DFT results

Ag1 F6 Sb1 in Ia-3, native F interstitial (F<sub>i</sub>), in the growth that favours it most by r²SCAN with HSE06 band edges (remark: further charges may be stable; From another starting structure this defect rearranged the whole cell, so a lower form exists, its energies are upper limits, and its levels may be wrong) → formation energy with Fermi level at valence band top (charge 0) 0.45 eV, formation energy with Fermi level at valence band top (charge -1) 2.23 eV
Ge1 Rb2 S3 in C2/m, Sb-for-Ge substitution (Sb<sub>Ge</sub>) by r²SCAN+rVV10 with HSE06 band edges → unpaired electrons (charge +1) 0.00, unpaired electrons (charge 0) 1, unpaired electrons (charge -1) 0.00